formula; system; theory; remark; absolute IR intensity A per cell (E ∥ surface, both directions summed) [km/mol]
(101)-oriented alpha-cristobalite SiO2 with 4.9 Q3 Si-OH surface sites per nm²; band of the umbrella of CH3 bonded to N (6 modes per cell) at the reacting site after the step O-H* + HfCp(NMe2)3 → O-Hf(NMe2)3* + CpH, computational cell 1.6 nm² in area; DFT (PBEsol); "not checked against measurements; the product may have lower forms; rough, from few k-points"; 31